DFT results

compound	system	method	remark	Hf 4f7/2 XPS peak position on a binding-energy scale zeroed at the adsorbate-free surface's vacuum level and calibrated with one measured line [eV]
pristine monoclinic HfO2(-111)	surface Hf atom (bonded to 6 O, and to N of the adsorbate; 1.2 Å below the adsorbate-free surface's top heavy atom) beside reacted SiH2(NHtBu)2 (split into C4H12NSi (on Hf and O) and C4H10N (on Hf)), surface concentration Γ = 0.76 nm⁻²	HSE06 ΔSCF on r²SCAN+rVV10 geometries	its lab check passed, but had no case like this; its calibration, in a metal, may not carry over; other products may be lower; less sure for a transition metal in a compound	21.08